- RuPd$_{3}$SiGe$_{3}$ (Pm): optPBE-vdW DOS near E$_{F}$ (about ±0.4 eV) 0.344 states/eV per atom, excess enthalpy over a mechanical mixture of Pm RuPd$_{3}$Ge$_{4}$ and Pm RuPd$_{3}$Si$_{4}$ 8.463 meV per atom
- BeZn$_{3}$Se$_{4}$ (I-42m), Ga substituting for Be (GaBe), 1 in 4: HSE (remark: doubtful: it includes the strain energy of another functional's geometry) substitution energy E$_{sub}$ 2.02 eV
- Sr4SbP2 (I-42d), In substituting for Sb, 1 in 4: r2SCAN+rVV10 DOS near E$_{F}$ (about ±0.4 eV) 0.308 states/eV per atom
- CaSnO$_{3}$ (P2$_{1}$/c), neutral native Sn interstitial (Sn$_{i}$), 40-atom cell: r²SCAN (remark: doubtful) computed largest E$_{g}$ near the Fermi energy 1.103 eV; vs expt.: undoped CaSnO3 (orthorhombic perovskite, Pnma): band gap 4.4 eV
- Pd$_{3}$AuZn$_{4}$ (P4/mmm), (110) surface, 10.2 Å film: BEEF-vdW vacuum work function 4.76 eV
- Ti4SnTe8 (F-43m), (001) surface, 16.9 Å film: GGA-PBEsol vacuum work function 4.65 eV
- WC-type NbN, Sb substituting for Nb (SbNb), 1 in 18: HSE DOS near E$_{F}$ (about ±0.4 eV) 0.051 states/eV per atom
- β-MoGe2 (I4/mmm), Ni substituting for Ge, 1 in 18: r2SCAN+rVV10 DOS near E$_{F}$ (about ±0.4 eV) 0.388 states/eV per atom
- SnSi$_{5}$C$_{4}$Ge$_{2}$ (Pm), neutral vacant Si site (VSi) (site 3 of 5), 24-atom cell, from the pure elements: DFT-LDA (remark: doubtful: it includes the strain energy of another functional's geometry) defect formation enthalpy ΔH$_{f}$ -0.49 eV
- Ta$_{2}$NbW$_{2}$Mo$_{4}$ (C2/m), (100) surface, 12.8 Å film: PET-OMat-S (machine-learned potential) E$_{surf}$ 3.14 J/m²
- delta-AuSn (P63/mmc): GGA-PBEsol DOS near E$_{F}$ (about ±0.4 eV) 0.334 states/eV per atom
- Hf$_{4}$VN$_{4}$ (I4/m): PET-OMat-S (machine-learned potential) volume 12.3 Å³/atom
- ilmenite-type LiNbO$_{3}$, S substituting for O (SO), 1 in 24: r2SCAN+rVV10 substitution energy E$_{sub}$ 3.58 eV
- LiCN (Pnma), (010) surface, 9.1 Å film: GGA-PBEsol EA 2.00 eV
- spinel MgIn$_{2}$Se$_{4}$, neutral vacant In site (VIn), 28-atom cell: HSE computed largest E$_{g}$ near the Fermi energy 1.410 eV, computed E$_{LUMO}$ − E$_{HOMO}$ 0.000 eV
- ZrTi$_{2}$C$_{3}$ (I4/mmm): PBEsol+DMFT computed band gap E$_{g}$ 0.00 eV
- Zr$_{2}$TiSn (P4/mmm), neutral antisite Ti on the Sn sublattice (TiSn), 32-atom cell: r2SCAN+SOC DOS near E$_{F}$ (about ±0.4 eV) 1.135 states/eV per atom
- CsHg$_{2}$TlTe$_{3}$Se (P1): r²SCAN median photon energy hν for optical transitions 3.754 eV, excess enthalpy over a mechanical mixture of I222 CsHg$_{2}$TlTe$_{4}$ and I222 CsHg$_{2}$TlSe$_{4}$ 4.675 meV per atom
- Hg$_{2}$Zn$_{2}$S$_{3}$Se (Cm): GGA-PBEsol heat of formation -0.47 eV/atom
- La$_{2}$Mn$_{2}$CGe$_{2}$ (C2/m): GGA-PBEsol DOS near E$_{F}$ (about ±0.4 eV) 0.934 states/eV per atom
- Sr$_{2}$MgBi$_{2}$ (Cmc2$_{1}$), (110) surface, 14.1 Å film: HISS computed smallest direct gap 0.995 eV
- Ti$_{3}$AgTe$_{6}$ (R-3), (11-20) surface, 13.1 Å film: r²SCAN DOS near E$_{F}$ (about ±0.2 eV) 0.480 states/eV per atom
- Fe6CoGe (R-3m), Cr substituting for Fe (next to 3 Co, 10 Fe and 1 Ge), 1 in 24: SevenNet-l3i5 (machine-learned potential) substitution energy E$_{sub}$ 0.13 eV
- GaS (Pnnm), neutral vacant Ga site (VGa), 64-atom cell, S-rich: DFT-LDA (remark: doubtful: it includes the strain energy of another functional's geometry) defect formation enthalpy ΔH$_{f}$ 1.93 eV